compound	symmetry	functional	result
orthorhombic beryllium manganese chromium oxide (BeMnCrO4)	Pnma, No. 62	r²SCAN	volume 9.2 Å³ per atom
tetragonal TiCuSiH	P4/nmm, No. 129	r²SCAN	enthalpy of formation -0.42 eV per atom